Formula, System, Functional, Remark, Core-level Ga 2p binding-energy shift (relative to its element's mean in the defect-free film) [eV]
amorphous InGaZnO4 of low density (5.24 g/cm³), "Ga atom (with a share of the trapped electrons; neighbours O at 1.85, 1.91 and 1.93 Å; nearest metal In at 2.60 Å; 2.54 Å from the defect) at interstitial H (charge -1; as a hydroxyl; nearest metals Ga at 2.5 Å, In at 2.6 Å, In at 2.8 Å, In at 2.8 Å and In at 3.1 Å)", r²SCAN ΔSCF, "not checked against measurements; a learned potential made the glass; metals trap two of the electrons, and in HSE06 such forms are almost never as stable as charge +1; without the cell's charged background, about 0.2 eV higher per unit of positive charge", -0.13